Simulation summary

With hybrid DFT (HSE06), we obtain for Cr₂MnO₆Sn [R3, rhombohedral] a calculated largest gap near E_F of 3.255 eV, a calculated HOMO-LUMO gap of 3.255 eV and a highest spin moment of any atom of 4.550 μ_B. With DFT (PBEsol), we obtain for IrNi5CuAu [Immm] a calculated energy gap of 0.00 eV. With revTPSS, we obtain for P(As)⁰ (site 2 of 3) in Al₂As₃In₄P₃ [R3, rhombohedral] (24-atom supercell) a calculated largest gap near E_F of 0.825 eV and a calculated HOMO-LUMO gap of 0.825 eV. Calculations on Al substituting for Ga in Ca3Ag3Ga [P-1] (1 in 4) with DFT-LDA yield a density of states within about 0.4 eV of the Fermi energy of 0.584 states/eV per atom. With PBEsol+DMFT, we obtain for Vac(Te)⁰ (next to 2 Mo and 1 W) in Mo₃S₄Te₄W [Pmm2, orthorhombic] (24-atom supercell) a largest paramagnetic-state d-shell local moment at long times of 0.120 μ_B and an instantaneous d-shell moment (maximum over sites) of 1.794 μ_B. With sX-LDA, we obtain for the (10-10) surface of F₆PbZn [R-3, rhombohedral] (4.6 Å thick layer) a calculated direct gap E_g,dir of 1.764 eV. With DFT-LDA, we obtain for Hg(Ag) in Ag₄SSe [P4mm, tetragonal] (sublattice concentration 1/16) (remark: doubtful: the moment doesn't fit the electron count, so bands are partly filled on this k-mesh) a M_tot per cell of 0.640 μ_B and a highest spin moment of any atom of 0.137 μ_B. Calculations on Al₃As₆Ga₂In₃P₂ [Cm, monoclinic] with r2SCAN0 yield a calculated energy gap of 2.22 eV.